With hybrid DFT (HSE06), we obtain for near-interface oxygen vacancy in a-SiO₂/a-InGaZnO₄, structural model 2 (0.4 Å into the a-SiO₂ from interface 1) (remark: one site in one model; includes a wider rearrangement of the stack; this method missed its lab check) a defect level (+2/0) above E_V of a-InGaZnO₄ of 1.55 eV.

With HISS, we obtain for defect complex of an oxygen vacancy and an added nitrogen atom near the a-Al₂O₃/a-InGaZnO₄ heterointerface (0.2 Å into the a-InGaZnO₄ from interface 1) (remark: one site in one model; includes a wider rearrangement of the stack; the same calculation in HSE06 missed its lab check) a defect level (+4/+2) above E_V of a-InGaZnO₄ of 2.22 eV.